Within PBE, Ga₂AlP₃ in #156 is found to have a cell parameter a of 3.894 Å and a lattice parameter c of 9.535 Å.